| compound | space group | theory | vibrational frequency with the highest IR intensity [cm⁻¹] | absolute infrared intensity of the most intense band [km/mol] | total infrared absorption intensity [km/mol] | highest polar longitudinal optical phonon frequency [cm⁻¹] |
|---|---|---|---|---|---|---|
| Hf3O3N2 | Cm, #8 | r²SCAN | 452 | 3200 | 11235 | 865 |